ωB97X-D3(BJ) gives HfF4 + (CH3)3CNH2 → Hf((CH3)3CNH)F3 + HF (protonolysis, gas phase) a Hf–N internuclear separation for the new bond in the first-listed product of 2.02 Å, a Hf-N Mayer BO (bond formed, product 1) of 1.08, a Hirshfeld charge q(Hf) in the first product of 0.90 e, a d(H–F) of the new bond in the second product of 0.93 Å and a Mayer bond order of the second product's new hydrogen–fluorine bond of 0.97.